Calculated properties

Na2BaPb2TeSe3 (space group R3m) by r2SCAN+rVV10 => density 5.79 g/cm³, cohesive energy 3.53 eV/atom
Bi2O5 (space group C2/c), no spin by r2SCAN+U => density 8.77 g/cm³, states at Fermi level 0.039 per eV per atom
Li<sub>26</sub>YAu<sub>27</sub> (space group Pm-3m) by r2SCAN => density 11.23 g/cm³, energy above competing phases 10 meV/atom, cohesive energy 3.09 eV/atom, states at Fermi level 0.25 per eV per atom
Eu<sub>4</sub>ZrN<sub>4</sub> (space group C2/c) by r2SCAN => density 8.05 g/cm³, energy above competing phases 69 meV/atom, cohesive energy 5.02 eV/atom, states at Fermi level 1.01 per eV per atom
Cs<sub>2</sub>PbW<sub>3</sub>O<sub>12</sub> (space group P2<sub>1</sub>3) by r2SCAN => density 7.00 g/cm³, energy above competing phases 10 meV/atom, cohesive energy 5.61 eV/atom
V4C3Te (space group P63/mmc) by r2SCAN => density 6.78 g/cm³, energy above competing phases 271 meV/atom, cohesive energy 5.84 eV/atom, states at Fermi level 0.67 per eV per atom
hexagonal Laves phase ZrAl<sub>2</sub> by OFR2 => density 4.62 g/cm³ [lab value: density = 4.56 g/cm³ (C14, MgZn2 type Laves phase, calculated from X-ray cell)]
Rh<sub>2</sub>PtBi<sub>2</sub>Sb (space group P6<sub>3</sub>/mmc) by r2SCAN+rVV10 => density 12.55 g/cm³, energy above competing phases 38 meV/atom, cohesive energy 4.58 eV/atom, states at Fermi level 0.51 per eV per atom
Mg<sub>16</sub>SnTe<sub>18</sub> (space group P3) by r2SCAN+rVV10 => density 3.93 g/cm³, energy above competing phases 21 meV/atom, cohesive energy 3.14 eV/atom
Cu<sub>3</sub>Mg<sub>5</sub>CoO<sub>9</sub> (space group P-1) by HSE06 => density 4.96 g/cm³, energy above competing phases 38 meV/atom
Ca<sub>5</sub>Ge<sub>2</sub>Te<sub>2</sub> (space group Cmce) by r2SCAN => density 3.94 g/cm³, energy above competing phases -24 meV/atom, cohesive energy 3.81 eV/atom
Cu2HfI6 (space group P-3) by r2SCAN+rVV10 => density 5.83 g/cm³, energy above competing phases 52 meV/atom, cohesive energy 3.23 eV/atom
CoPt<sub>2</sub> (space group I4/mmm) by r2SCAN => density 17.73 g/cm³, energy above competing phases -13 meV/atom, cohesive energy 5.52 eV/atom, states at Fermi level 0.63 per eV per atom
Zr<sub>23</sub>O<sub>4</sub>N<sub>28</sub> (space group P-43m), spin-restricted by r2SCAN => density 5.53 g/cm³, cohesive energy 6.97 eV/atom
Cs2ZrSnTe4 (space group Pbcm) by r2SCAN+rVV10 => density 5.44 g/cm³, energy above competing phases 3 meV/atom, cohesive energy 3.65 eV/atom
Bi3GeVMoO12 (space group P1) by r2SCAN => density 7.12 g/cm³, cohesive energy 4.92 eV/atom
rubidium palladium iodide Rb8PdI6 (space group Pm-3m) by r2SCAN+rVV10 => density 3.90 g/cm³, energy above competing phases 71 meV/atom, cohesive energy 2.62 eV/atom
Mn2Si3 (space group P-4c2) by r2SCAN => density 5.15 g/cm³, energy above competing phases 153 meV/atom, cohesive energy 4.21 eV/atom, states at Fermi level 0.14 per eV per atom
KV<sub>6</sub>Si<sub>8</sub>O<sub>24</sub> (space group C2/m) by r2SCAN => density 3.42 g/cm³, cohesive energy 6.25 eV/atom, states at Fermi level 0.273 per eV per atom
LaGa<sub>3</sub>Te<sub>6</sub> (space group I4/mcm) by r2SCAN+rVV10 => density 5.68 g/cm³, energy above competing phases 67 meV/atom, cohesive energy 3.54 eV/atom, states at Fermi level 0.07 per eV per atom
Li<sub>2</sub>CoN (space group P4/mmm) by r2SCAN => density 2.50 g/cm³, energy above competing phases 34 meV/atom, cohesive energy 3.51 eV/atom
K<sub>6</sub>Fe<sub>6</sub>SnSi<sub>17</sub>O<sub>48</sub> (space group P1) by r2SCAN+U => density 2.79 g/cm³, energy above competing phases 25 meV/atom
ordered Sn<sub>0.2</sub>Ge<sub>0.8</sub> (space group I4<sub>1</sub>/a) by r2SCAN => density 5.40 g/cm³, energy above competing phases 22 meV/atom, cohesive energy 3.72 eV/atom
Ti12Ga4Sn3C8 (space group R3m) by PBEsol => density 5.82 g/cm³, energy above competing phases 97 meV/atom, states at Fermi level 0.35 per eV per atom
HfMo7 (space group Im-3m) by r2SCAN => density 10.95 g/cm³, energy above competing phases 37 meV/atom, cohesive energy 5.75 eV/atom, states at Fermi level 0.47 per eV per atom
Ni7Pt5 (space group P2) by r2SCAN => density 14.91 g/cm³, energy above competing phases 23 meV/atom, cohesive energy 5.18 eV/atom, states at Fermi level 0.78 per eV per atom
Sc<sub>2</sub>OsSi (space group F-43m) by r2SCAN+rVV10 => density 8.08 g/cm³, energy above competing phases 227 meV/atom, cohesive energy 5.97 eV/atom
BaSc<sub>2</sub>Te<sub>4</sub> (space group Cmcm) by r2SCAN => density 5.39 g/cm³, energy above competing phases 44 meV/atom, cohesive energy 4.35 eV/atom
Rh<sub>2</sub>Au<sub>3</sub>Zn<sub>3</sub> (space group P2<sub>1</sub>/m), spin-restricted by r2SCAN => density 13.62 g/cm³, cohesive energy 3.45 eV/atom, states at Fermi level 0.291 per eV per atom
Ca2C3H3IBr3 (space group P-3) by r2SCAN => density 3.08 g/cm³, energy above competing phases 29 meV/atom, cohesive energy 4.42 eV/atom
HgSn<sub>10</sub>As<sub>30</sub> (space group R-3m) by r2SCAN+rVV10 => density 5.96 g/cm³, energy above competing phases 42 meV/atom, cohesive energy 3.12 eV/atom, states at Fermi level 0.25 per eV per atom
Ta<sub>3</sub>Nb<sub>2</sub>S<sub>2</sub> (space group I4/mmm) by r2SCAN => density 10.82 g/cm³, cohesive energy 6.76 eV/atom, states at Fermi level 0.442 per eV per atom